First-principles data

Q: What does HSE06 give for Nb₄MoSe₁₀ (space group R3m)?
A: The highest Nb on-site moment magnitude within atom-centered spheres is 0.60 Bohr magnetons.

Q: What does HSE06 give for Mn₃F₈·12H₂O (space group P1̄)?
A: The highest Mn on-site moment magnitude within atom-centered spheres is 4.26 Bohr magnetons.